{"compound": "K2MnI3Cl3", "space_group": "Fmm2", "method": "LDA", "remark": "doubtful: it includes the strain energy of another functional's geometry", "energy relative to the composition-weighted average of K2MnCl6 and K2MnI6 in their Fm-3m forms [meV atom⁻¹]": 20.21}
{"compound": "Zr2Ta2WC5", "space_group": "C2/m", "method": "r²SCAN", "electronic density of states near the Fermi level (within about 0.4 eV) [states/eV per atom]": 0.264}